{"formula": "dipalladium silicide", "sg": "P-62m", "case": "Mo_{Pd}, most favorable crystallographically distinct site, rich conditions limited only by the pure elements or spontaneous vacancies, no other intermetallics or compounds included", "xc": "PBEsol on r²SCAN geometries", "remark": "not checked against measurements", "defect formation energy of dissolved Mo, Pd-rich chemical potentials, bulk Mo reference [eV]": 1.83, "defect formation energy of dissolved Mo, Si-rich chemical potentials, bulk Mo reference [eV]": 0.68}
{"formula": "RhSi", "sg": "Pnma", "case": "interstitial Fe", "xc": "optB86b-vdW on r²SCAN geometries", "remark": "not checked against measurements", "E_sol(Fe) vs. bulk Fe [eV]": 1.98}
{"formula": "zirconium", "sg": "P63/mmc", "case": "Ca_{Zr}", "xc": "optB86b-vdW on r²SCAN geometries", "remark": "not checked against measurements", "E_sol(Ca) vs. bulk Ca [eV]": 0.94}
{"formula": "an extra Rh atom in amorphous Ge2As3Se5", "case": "charge +3, Fermi level at mid-gap, mean over cells' lowest sites", "xc": "r²SCAN+rVV10 on r²SCAN geometries", "remark": "not checked against measurements; a learned potential made the glass; the guest binds to a flaw of the glass in some cells; the glass settled further in some cells", "solution energy with bulk rhodium as the reference state [eV]": 1.43, "formation energy with μ_Rh set to the energy of an isolated Rh atom [eV]": -4.36}
{"formula": "Mo3Si", "sg": "Pm-3n", "case": "Ca on Mo's site, rich limits set by the pure elements or spontaneous vacancies, ignoring other compounds", "xc": "optB86b-vdW on r²SCAN geometries", "remark": "not checked against measurements", "defect formation energy of dissolved Ca, Mo-rich chemical potentials, bulk Ca reference [eV]": 2.51, "defect formation energy of dissolved Ca, Si-rich chemical potentials, bulk Ca reference [eV]": 2.10}
{"formula": "molybdenum monophosphide", "sg": "P-6m2", "case": "Cd_{Mo}", "xc": "r²SCAN", "remark": "not checked against measurements", "heat of solution of cadmium (references: bulk Cd and bulk Mo) [eV]": 3.70}
{"formula": "hafnium metal", "sg": "P63/mmc", "case": "Ge_{Hf}", "xc": "r²SCAN", "remark": "not checked against measurements", "E_sol(Ge) vs. bulk Ge [eV]": -0.64}
{"formula": "Ta2AlC", "sg": "P63/mmc", "case": "Ti_{Al}", "xc": "r²SCAN", "remark": "not checked against measurements", "heat of solution of titanium (references: bulk Ti and bulk Al) [eV]": 0.46}
{"formula": "one additional La atom in a densified amorphous SiO2 network", "case": "net charge +1, Fermi energy at midgap, cell average over ground-state sites", "xc": "PBEsol on r²SCAN geometries", "remark": "not checked against measurements; the glass is a bond-switching model", "solution energy with bulk lanthanum as the reference state [eV]": -1.62, "formation energy with μ_La set to the energy of an isolated La atom [eV]": -6.36}
{"formula": "cobalt disilicide", "sg": "Fm-3m", "case": "Si-site vanadium, element-rich limits at μ_i = μ_i(pure element) or where a vacancy formation energy reaches zero, other compounds neglected", "xc": "optB86b-vdW on r²SCAN geometries", "remark": "not checked against measurements", "defect formation energy of dissolved V, Co-rich chemical potentials, bulk V reference [eV]": -0.60, "defect formation energy of dissolved V, Si-rich chemical potentials, bulk V reference [eV]": 0.07}
{"formula": "Ni2Al3", "sg": "P-3m1", "case": "Si_{Al}, lowest-energy inequivalent site", "xc": "RPBE on r²SCAN geometries", "remark": "not checked against measurements", "heat of solution of silicon (references: bulk Si and bulk Al) [eV]": 0.12}
{"formula": "interstitially incorporated In in amorphous Zr41Si11N48", "case": "geometry-optimized from the largest cavities, site average", "xc": "r²SCAN", "remark": "not checked against measurements; a learned potential made the glass; the glass settled further at some sites", "solution energy with bulk indium as the reference state [eV]": 1.46}
{"formula": "interstitially incorporated Ni in amorphous GeO2", "case": "net charge +2, Fermi energy at midgap, cell average over ground-state sites", "xc": "HSE06 on r²SCAN geometries", "remark": "not checked against measurements; a learned potential made the glass", "formation energy with μ_Ni set to the energy of an isolated Ni atom [eV]": -4.32}
{"formula": "gold dialuminide", "sg": "Fm-3m", "case": "phosphorus trapped by the aluminum vacancy, P adjacent to 4 Au and 6 Al, including the cost of creating the Al vacancy, relative to gas-phase P2 and pure aluminum", "xc": "RPBE on rescaled r²SCAN geometries", "remark": "not checked against measurements", "energy of solution ΔE_sol (ZPE not included) [eV]": 0.71, "energy of dissolution (r2SCAN ZPVE included) [eV]": 0.73}
{"formula": "a-SnO2", "case": "one Ar atom, lowest-energy site in one cell, centered 2.06 Å from the nearest atom of the pristine glass, shortest contact Ar–O 2.70 Å", "xc": "PBE0-D3(BJ) on r²SCAN+rVV10 geometries", "remark": "not checked against measurements; a learned potential made the glass; bonds of the glass change", "solution energy E_sol (gas-phase reference, negative = bound) [eV]": 1.70}
{"formula": "NbC", "sg": "Fm-3m", "case": "O trapped at a vacancy of C, O next to 6 Nb, including the vacancy's formation, O taken from O2 gas, removed C referred to the pure element", "xc": "r²SCAN+rVV10 on rescaled r²SCAN geometries", "remark": "not checked against measurements; the defect's cell may have distorted, which slightly raises its energy", "energy of solution ΔE_sol (ZPE not included) [eV]": -3.11, "energy of dissolution (r2SCAN ZPVE included) [eV]": -3.10}
{"formula": "interstitially incorporated Nb in amorphous Ni60Nb40", "case": "geometry-optimized from the largest cavities, site average", "xc": "PBEsol on r²SCAN geometries", "remark": "not checked against measurements; a learned potential made the glass", "solution energy with bulk niobium as the reference state [eV]": 0.72, "saddle-point energy of the lowest-barrier hop relative to bulk Nb [eV]": 2.13}
{"formula": "hafnium(IV) carbide", "sg": "Fm-3m", "case": "Ir_{C}, element-rich limits at μ_i = μ_i(pure element) or where a vacancy formation energy reaches zero, other compounds neglected", "xc": "RPBE on r²SCAN geometries", "remark": "not checked against measurements", "defect formation energy of dissolved Ir, Hf-rich chemical potentials, bulk Ir reference [eV]": 4.15, "defect formation energy of dissolved Ir, C-rich chemical potentials, bulk Ir reference [eV]": 5.27}
{"formula": "interstitially incorporated Mn in amorphous HfSiO4", "case": "net charge +4, Fermi energy at midgap, cell average over ground-state sites", "xc": "r²SCAN", "remark": "not checked against measurements; a learned potential made the glass; charge or spin leaves the guest in some cells", "solution energy with bulk manganese as the reference state [eV]": 3.53, "formation energy with μ_Mn set to the energy of an isolated Mn atom [eV]": 0.31}
{"formula": "trinickel silicide", "sg": "Pm-3m", "case": "Li_{i}", "xc": "RPBE on r²SCAN geometries", "remark": "not checked against measurements", "E_sol(Li) vs. bulk Li [eV]": 3.21}
{"formula": "WSi2", "sg": "I4/mmm", "case": "interstitial Cl, most stable site, Cl next to 2 W and 6 Si, Cl taken from Cl2 gas", "xc": "RPBE on rescaled r²SCAN geometries", "remark": "not checked against measurements", "energy of solution ΔE_sol (ZPE not included) [eV]": 8.56, "energy of dissolution (r2SCAN ZPVE included) [eV]": 8.61}
{"formula": "interstitially incorporated Hf in amorphous W64B20N16", "case": "geometry-optimized from the largest cavities, site average", "xc": "r²SCAN", "remark": "not checked against measurements; a learned potential made the glass", "solution energy with bulk hafnium as the reference state [eV]": -0.79}
{"formula": "OsAl", "sg": "Pm-3m", "case": "La_{Al}", "xc": "PBEsol on r²SCAN geometries", "remark": "not checked against measurements", "heat of solution of lanthanum (references: bulk La and bulk Al) [eV]": 3.56}
{"formula": "MoN", "sg": "Pnma", "case": "La on Mo's site, rich limits set by the pure elements or spontaneous vacancies, ignoring other compounds", "xc": "optB86b-vdW on r²SCAN geometries", "remark": "not checked against measurements; the perfect host can distort, which makes this less sure", "defect formation energy of dissolved La, Mo-rich chemical potentials, bulk La reference [eV]": 1.68, "defect formation energy of dissolved La, N-rich chemical potentials, bulk La reference [eV]": 0.60}